With DFT-r2SCAN, we obtain for YGa₃ (space group P6₃/mmc, #194) a r2SCAN square-wire resistivity ρ (w = 8 nm, T = 300 K, any SOC correction included) of 16.4 μΩ cm, a Drude relaxation time at room temperature (r2SCAN, with any spin-orbit correction) of 12.0 fs, a phonon-limited resistivity at 77 K from the Ziman formula (r2SCAN, including any spin-orbit correction) of 3.17 μΩ cm, a r2SCAN plasma energy including any spin-orbit correction of 4.62 eV, a d ln ρe-ph/dT at room temperature (r2SCAN, SOC-corrected where applicable) of 0.357 % per K and a ratio of worst-direction to best-direction resistivity in r2SCAN, after any SOC correction of 2.72.
Calculations on Nb₉Mo₇ (space group Pm3̄m, #221) with DFT-r2SCAN yield a r2SCAN square-wire resistivity ρ (w = 8 nm, T = 300 K, any SOC correction included) of 15.2 μΩ cm, a Drude relaxation time at room temperature (r2SCAN, with any spin-orbit correction) of 13.7 fs, a phonon-limited resistivity at 77 K from the Ziman formula (r2SCAN, including any spin-orbit correction) of 0.71 μΩ cm, a r2SCAN plasma energy including any spin-orbit correction of 7.93 eV, a d ln ρe-ph/dT at room temperature (r2SCAN, SOC-corrected where applicable) of 0.374 % per K and a ratio of worst-direction to best-direction resistivity in r2SCAN, after any SOC correction of 1.00.
With DFT-r2SCAN, we obtain for Sc₄As₃S (space group Pm3̄m, #221) a r2SCAN square-wire resistivity ρ (w = 8 nm, T = 300 K, any SOC correction included) of 37.6 μΩ cm, a Drude relaxation time at room temperature (r2SCAN, with any spin-orbit correction) of 18.7 fs, a phonon-limited resistivity at 77 K from the Ziman formula (r2SCAN, including any spin-orbit correction) of 1.95 μΩ cm, a r2SCAN plasma energy including any spin-orbit correction of 3.69 eV, a phonon-limited TCR at room temperature of 0.388 % per K and a ratio of worst-direction to best-direction resistivity in r2SCAN, after any SOC correction of 1.00.
Calculations on SmCu₂In (space group Fm3̄m, #225) with DFT-r2SCAN yield a r2SCAN square-wire resistivity ρ (w = 8 nm, T = 300 K, any SOC correction included) of 35.6 μΩ cm, a Drude relaxation time at room temperature (r2SCAN, with any spin-orbit correction) of 10.9 fs, a phonon contribution to the electrical resistivity at 77 K (Ziman formula) of 4.23 μΩ cm, a r2SCAN plasma energy including any spin-orbit correction of 4.67 eV, a d ln ρe-ph/dT at room temperature (r2SCAN, SOC-corrected where applicable) of 0.345 % per K and a ratio of worst-direction to best-direction resistivity in r2SCAN, after any SOC correction of 1.00.
With DFT-r2SCAN, we obtain for alpha-ZrSi (space group Pnma) a r2SCAN square-wire resistivity ρ (w = 8 nm, T = 300 K, any SOC correction included) of 54.4 μΩ cm, a Drude relaxation time at room temperature of 30.6 fs, a phonon-limited resistivity at 77 K from the Ziman formula (r2SCAN, including any spin-orbit correction) of 1.94 μΩ cm, a ħω_p (r²SCAN) of 2.85 eV, a d ln ρe-ph/dT at room temperature (r2SCAN, SOC-corrected where applicable) of 0.402 % per K and a ratio of worst-direction to best-direction resistivity in r2SCAN, after any SOC correction of 1.07.
With DFT-r2SCAN, we obtain for TiSi2-type TiGe₂ a r2SCAN square-wire resistivity ρ (w = 8 nm, T = 300 K, any SOC correction included) of 28.3 μΩ cm, a Drude relaxation time at room temperature (r2SCAN, with any spin-orbit correction) of 13.8 fs, a phonon-limited resistivity at 77 K from the Ziman formula (r2SCAN, including any spin-orbit correction) of 1.75 μΩ cm, a r2SCAN plasma energy including any spin-orbit correction of 5.02 eV, a d ln ρe-ph/dT at room temperature (r2SCAN, SOC-corrected where applicable) of 0.378 % per K and an electrical resistivity anisotropy ratio (max/min) of 1.20.
Calculations on Nb₅Si₃ (space group I4/mcm, #140) with DFT-r2SCAN yield a r2SCAN square-wire resistivity ρ (w = 8 nm, T = 300 K, any SOC correction included) of 42.9 μΩ cm, a Drude relaxation time at room temperature of 13.8 fs, a phonon-limited resistivity at 77 K from the Ziman formula (r2SCAN, including any spin-orbit correction) of 2.73 μΩ cm, a ħω_p (r²SCAN) of 3.73 eV, a d ln ρe-ph/dT at room temperature (r2SCAN, SOC-corrected where applicable) of 0.388 % per K and a ratio of worst-direction to best-direction resistivity in r2SCAN, after any SOC correction of 1.09.
Calculations on FeB-type ZrGe with DFT-r2SCAN yield a r2SCAN square-wire resistivity ρ (w = 8 nm, T = 300 K, any SOC correction included) of 69.9 μΩ cm, a Drude relaxation time at room temperature (r2SCAN, with any spin-orbit correction) of 32.1 fs, a phonon-limited resistivity at 77 K from the Ziman formula (r2SCAN, including any spin-orbit correction) of 3.69 μΩ cm, a r2SCAN plasma energy including any spin-orbit correction of 2.37 eV, a d ln ρe-ph/dT at room temperature (r2SCAN, SOC-corrected where applicable) of 0.370 % per K and a ratio of worst-direction to best-direction resistivity in r2SCAN, after any SOC correction of 1.14.
Calculations on YCu₄Si₂ (space group P4₂/mnm, #136) (spin-orbit: if heavy) with DFT-r2SCAN yield a r2SCAN square-wire resistivity ρ (w = 8 nm, T = 300 K, any SOC correction included) of 22.0 μΩ cm.
With DFT-r2SCAN, we obtain for InTi₄N₃ (space group P6₃/mmc, #194) a r2SCAN square-wire resistivity ρ (w = 8 nm, T = 300 K, any SOC correction included) of 94.1 μΩ cm, a Drude relaxation time at room temperature (r2SCAN, with any spin-orbit correction) of 27.5 fs, a phonon contribution to the electrical resistivity at 77 K (Ziman formula) of 4.30 μΩ cm, a r2SCAN plasma energy including any spin-orbit correction of 1.66 eV, a d ln ρe-ph/dT at room temperature (r2SCAN, SOC-corrected where applicable) of 0.447 % per K and a ratio of worst-direction to best-direction resistivity in r2SCAN, after any SOC correction of 1.15.
Calculations on Ca₃ScPd₄ (space group Pmmm, #47) (spin-orbit: if heavy) with DFT-r2SCAN yield a r2SCAN square-wire resistivity ρ (w = 8 nm, T = 300 K, any SOC correction included) of 17.1 μΩ cm.
Calculations on ErB₂C₂ (space group P4/mbm, #127) with DFT-r2SCAN yield a r2SCAN square-wire resistivity ρ (w = 8 nm, T = 300 K, any SOC correction included) of 35.4 μΩ cm, a Drude relaxation time at room temperature (r2SCAN, with any spin-orbit correction) of 9.8 fs, a phonon contribution to the electrical resistivity at 77 K (Ziman formula) of 1.42 μΩ cm, a r2SCAN plasma energy including any spin-orbit correction of 5.35 eV, a d ln ρe-ph/dT at room temperature (r2SCAN, SOC-corrected where applicable) of 0.471 % per K and a ratio of worst-direction to best-direction resistivity in r2SCAN, after any SOC correction of 1.03.
Calculations on Cs₂Ag₃In (space group Pmma, #51) with DFT-r2SCAN yield a r2SCAN square-wire resistivity ρ (w = 8 nm, T = 300 K, any SOC correction included) of 128.7 μΩ cm, a Drude relaxation time at room temperature (r2SCAN, with any spin-orbit correction) of 34.3 fs, a phonon-limited resistivity at 77 K from the Ziman formula (r2SCAN, including any spin-orbit correction) of 12.64 μΩ cm, a r2SCAN plasma energy including any spin-orbit correction of 1.60 eV, a d ln ρe-ph/dT at room temperature (r2SCAN, SOC-corrected where applicable) of 0.339 % per K and an electrical resistivity anisotropy ratio (max/min) of 1.10.
Calculations on LaMg₄Pd (space group Cmcm, #63) (spin-orbit: if heavy) with DFT-r2SCAN yield a r2SCAN square-wire resistivity ρ (w = 8 nm, T = 300 K, any SOC correction included) of 37.7 μΩ cm.
Calculations on MnP-type MoAs with DFT-r2SCAN yield a r2SCAN square-wire resistivity ρ (w = 8 nm, T = 300 K, any SOC correction included) of 63.0 μΩ cm, a Drude relaxation time at room temperature of 9.3 fs, a phonon-limited resistivity at 77 K from the Ziman formula (r2SCAN, including any spin-orbit correction) of 8.43 μΩ cm, a ħω_p (r²SCAN) of 3.06 eV, a d ln ρe-ph/dT at room temperature (r2SCAN, SOC-corrected where applicable) of 0.365 % per K and a ratio of worst-direction to best-direction resistivity in r2SCAN, after any SOC correction of 1.88.
Calculations on Zr₂NbC₂ (space group C2/m, #12) with DFT-r2SCAN yield a r2SCAN square-wire resistivity ρ (w = 8 nm, T = 300 K, any SOC correction included) of 47.0 μΩ cm, a Drude relaxation time at room temperature (r2SCAN, with any spin-orbit correction) of 11.0 fs, a phonon-limited resistivity at 77 K from the Ziman formula (r2SCAN, including any spin-orbit correction) of 4.07 μΩ cm, a r2SCAN plasma energy including any spin-orbit correction of 3.32 eV, a d ln ρe-ph/dT at room temperature (r2SCAN, SOC-corrected where applicable) of 0.431 % per K and a ratio of worst-direction to best-direction resistivity in r2SCAN, after any SOC correction of 1.48.
With DFT-r2SCAN, we obtain for Nb2B3 (space group Cmcm) a r2SCAN square-wire resistivity ρ (w = 8 nm, T = 300 K, any SOC correction included) of 18.4 μΩ cm, a Drude relaxation time at room temperature (r2SCAN, with any spin-orbit correction) of 12.9 fs, a phonon-limited resistivity at 77 K from the Ziman formula (r2SCAN, including any spin-orbit correction) of 0.82 μΩ cm, a r2SCAN plasma energy including any spin-orbit correction of 5.67 eV, a d ln ρe-ph/dT at room temperature (r2SCAN, SOC-corrected where applicable) of 0.458 % per K and an electrical resistivity anisotropy ratio (max/min) of 1.85.
Calculations on La4ON2 (space group I4/mmm) (spin-orbit: if heavy) with DFT-r2SCAN yield a r2SCAN square-wire resistivity ρ (w = 8 nm, T = 300 K, any SOC correction included) of 52.9 μΩ cm.
Calculations on Ag₃Cd₂ (space group Fdd2, #43) with DFT-r2SCAN yield a r2SCAN square-wire resistivity ρ (w = 8 nm, T = 300 K, any SOC correction included) of 17.6 μΩ cm, a Drude relaxation time at room temperature (r2SCAN, with any spin-orbit correction) of 16.1 fs, a phonon-limited resistivity at 77 K from the Ziman formula (r2SCAN, including any spin-orbit correction) of 1.26 μΩ cm, a r2SCAN plasma energy including any spin-orbit correction of 7.23 eV, a d ln ρe-ph/dT at room temperature (r2SCAN, SOC-corrected where applicable) of 0.342 % per K and a ratio of worst-direction to best-direction resistivity in r2SCAN, after any SOC correction of 1.13.
With DFT-r2SCAN, we obtain for antiperovskite Sc₃AlN a r2SCAN square-wire resistivity ρ (w = 8 nm, T = 300 K, any SOC correction included) of 55.0 μΩ cm, a Drude relaxation time at room temperature (r2SCAN, with any spin-orbit correction) of 22.6 fs, a phonon-limited resistivity at 77 K from the Ziman formula (r2SCAN, including any spin-orbit correction) of 1.73 μΩ cm, a r2SCAN plasma energy including any spin-orbit correction of 3.10 eV, a phonon-limited TCR at room temperature of 0.418 % per K and a ratio of worst-direction to best-direction resistivity in r2SCAN, after any SOC correction of 1.00.
With DFT-r2SCAN, we obtain for Ti₃NbN₄ (space group Pm3̄m, #221) a r2SCAN square-wire resistivity ρ (w = 8 nm, T = 300 K, any SOC correction included) of 30.2 μΩ cm, a Drude relaxation time at room temperature of 2.71 fs, a phonon-limited resistivity at 77 K from the Ziman formula (r2SCAN, including any spin-orbit correction) of 3.21 μΩ cm, a ħω_p (r²SCAN) of 8.38 eV, a d ln ρe-ph/dT at room temperature (r2SCAN, SOC-corrected where applicable) of 0.391 % per K and a ratio of worst-direction to best-direction resistivity in r2SCAN, after any SOC correction of 1.00.
Calculations on Li₃CaGa₂ (space group Cmcm, #63) (spin-orbit: if heavy) with DFT-r2SCAN yield a r2SCAN square-wire resistivity ρ (w = 8 nm, T = 300 K, any SOC correction included) of 35.8 μΩ cm.
Calculations on Ti₆C₅ (space group C2/m, #12) with DFT-r2SCAN yield a r2SCAN square-wire resistivity ρ (w = 8 nm, T = 300 K, any SOC correction included) of 28.6 μΩ cm, a Drude relaxation time at room temperature (r2SCAN, with any spin-orbit correction) of 25.2 fs, a phonon-limited resistivity at 77 K from the Ziman formula (r2SCAN, including any spin-orbit correction) of 0.55 μΩ cm, a r2SCAN plasma energy including any spin-orbit correction of 3.46 eV, a d ln ρe-ph/dT at room temperature (r2SCAN, SOC-corrected where applicable) of 0.543 % per K and an electrical resistivity anisotropy ratio (max/min) of 1.35.
With DFT-r2SCAN, we obtain for Mg4NiIn (space group Immm) a r2SCAN square-wire resistivity ρ (w = 8 nm, T = 300 K, any SOC correction included) of 29.1 μΩ cm, a Drude relaxation time at room temperature (r2SCAN, with any spin-orbit correction) of 16.7 fs, a phonon-limited resistivity at 77 K from the Ziman formula (r2SCAN, including any spin-orbit correction) of 2.53 μΩ cm, a r2SCAN plasma energy including any spin-orbit correction of 4.50 eV, a d ln ρe-ph/dT at room temperature (r2SCAN, SOC-corrected where applicable) of 0.359 % per K and a ratio of worst-direction to best-direction resistivity in r2SCAN, after any SOC correction of 1.56.
With DFT-r2SCAN, we obtain for AlB2-type ScB₂ (spin-orbit: if heavy) a r2SCAN square-wire resistivity ρ (w = 8 nm, T = 300 K, any SOC correction included) of 20.0 μΩ cm.
With DFT-r2SCAN, we obtain for Y₂RhAg (space group P4/mmm, #123) a r2SCAN square-wire resistivity ρ (w = 8 nm, T = 300 K, any SOC correction included) of 17.6 μΩ cm, a Drude relaxation time at room temperature (r2SCAN, with any spin-orbit correction) of 11.5 fs, a phonon-limited resistivity at 77 K from the Ziman formula (r2SCAN, including any spin-orbit correction) of 2.66 μΩ cm, a r2SCAN plasma energy including any spin-orbit correction of 5.77 eV, a d ln ρe-ph/dT at room temperature (r2SCAN, SOC-corrected where applicable) of 0.345 % per K and an electrical resistivity anisotropy ratio (max/min) of 1.14.
Calculations on Zr₄CN₃ (space group R3̄m, #166) with DFT-r2SCAN yield a r2SCAN square-wire resistivity ρ (w = 8 nm, T = 300 K, any SOC correction included) of 26.2 μΩ cm, a Drude relaxation time at room temperature (r2SCAN, with any spin-orbit correction) of 5.9 fs, a phonon contribution to the electrical resistivity at 77 K (Ziman formula) of 1.47 μΩ cm, a r2SCAN plasma energy including any spin-orbit correction of 6.98 eV, a d ln ρe-ph/dT at room temperature (r2SCAN, SOC-corrected where applicable) of 0.437 % per K and a ratio of worst-direction to best-direction resistivity in r2SCAN, after any SOC correction of 1.29.
Calculations on Mg₂ZnAl₃ (space group R3̄m, #166) with DFT-r2SCAN yield a r2SCAN square-wire resistivity ρ (w = 8 nm, T = 300 K, any SOC correction included) of 15.7 μΩ cm, a Drude relaxation time at room temperature (r2SCAN, with any spin-orbit correction) of 7.6 fs, a phonon-limited resistivity at 77 K from the Ziman formula (r2SCAN, including any spin-orbit correction) of 1.25 μΩ cm, a r2SCAN plasma energy including any spin-orbit correction of 8.60 eV, a phonon-limited TCR at room temperature of 0.372 % per K and a ratio of worst-direction to best-direction resistivity in r2SCAN, after any SOC correction of 1.38.
With DFT-r2SCAN, we obtain for A7 P (space group R-3m) a r2SCAN square-wire resistivity ρ (w = 8 nm, T = 300 K, any SOC correction included) of 82.6 μΩ cm, a Drude relaxation time at room temperature (r2SCAN, with any spin-orbit correction) of 12.6 fs, a phonon-limited resistivity at 77 K from the Ziman formula (r2SCAN, including any spin-orbit correction) of 4.68 μΩ cm, a r2SCAN plasma energy including any spin-orbit correction of 3.16 eV, a d ln ρe-ph/dT at room temperature (r2SCAN, SOC-corrected where applicable) of 0.391 % per K and a ratio of worst-direction to best-direction resistivity in r2SCAN, after any SOC correction of 1.14.
With DFT-r2SCAN, we obtain for LaPdIn₂ (space group Cmcm, #63) a r2SCAN square-wire resistivity ρ (w = 8 nm, T = 300 K, any SOC correction included) of 87.0 μΩ cm, a Drude relaxation time at room temperature (r2SCAN, with any spin-orbit correction) of 5.8 fs, a phonon-limited resistivity at 77 K from the Ziman formula (r2SCAN, including any spin-orbit correction) of 16.77 μΩ cm, a r2SCAN plasma energy including any spin-orbit correction of 3.27 eV, a d ln ρe-ph/dT at room temperature (r2SCAN, SOC-corrected where applicable) of 0.343 % per K and a ratio of worst-direction to best-direction resistivity in r2SCAN, after any SOC correction of 1.18.